TiTaAl$_2$ (#123)
functional: r2SCAN
G: 80.8 GPa
E-modulus: 204 GPa
Poisson's coefficient ν: 0.27
mass per unit volume: 7.25 g/cm³
bulk modulus: 145 GPa
universal anisotropy factor A$_U$: 2.1

HfZr3C4 (Pm-3m)
functional: r2SCAN
G: 177 GPa
E-modulus: 425 GPa
Poisson's coefficient ν: 0.20
mass per unit volume: 8.03 g/cm³
bulk modulus: 234 GPa
universal anisotropy factor A$_U$: 0.01

C12H10Cd2N16 (P-1)
functional: r2SCAN+rVV10
G: 6.4 GPa
E-modulus: 17.1 GPa
Poisson's coefficient ν: 0.34
mass per unit volume: 2.25 g/cm³
bulk modulus: 17.2 GPa
universal anisotropy factor A$_U$: 2.0

CaPb$_2$O$_2$Br$_2$ (#12)
functional: r2SCAN+rVV10
G: 15.3 GPa
E-modulus: 39.1 GPa
Poisson's coefficient ν: 0.28
mass per unit volume: 6.45 g/cm³
bulk modulus: 26.1 GPa
universal anisotropy factor A$_U$: 2.3

CaMgAgGe$_2$ (#119)
functional: r2SCAN
G: 38.0 GPa
E-modulus: 95.1 GPa
Poisson's coefficient ν: 0.25
mass per unit volume: 5.05 g/cm³
bulk modulus: 63.0 GPa
universal anisotropy factor A$_U$: 0.23

Y$_2$MgZn$_{16}$ (#160)
functional: r2SCAN
G: 59.8 GPa
E-modulus: 147 GPa
Poisson's coefficient ν: 0.23
mass per unit volume: 6.93 g/cm³
bulk modulus: 90.8 GPa
universal anisotropy factor A$_U$: 0.05

NdHo3S6 (P21/m)
functional: r2SCAN
G: 37.5 GPa
E-modulus: 97.1 GPa
Poisson's coefficient ν: 0.29
mass per unit volume: 5.90 g/cm³
bulk modulus: 78.5 GPa
universal anisotropy factor A$_U$: 0.25

C$_{24}$H$_{36}$F$_3$NO$_2$ (#1)
functional: r2SCAN+rVV10
G: 4.7 GPa
E-modulus: 12.3 GPa
Poisson's coefficient ν: 0.31
mass per unit volume: 1.32 g/cm³
bulk modulus: 10.9 GPa
universal anisotropy factor A$_U$: 1.6